Simulation summary

Compound, Space group, Functional, Largest lasting moment of a d shell in the paramagnet [μB], Largest instantaneous moment of a d shell [μB], Mass enhancement of the quasiparticles
Co8 Pt3, C2/m, PBEsol+DMFT, 0.907, 1.677, 2.339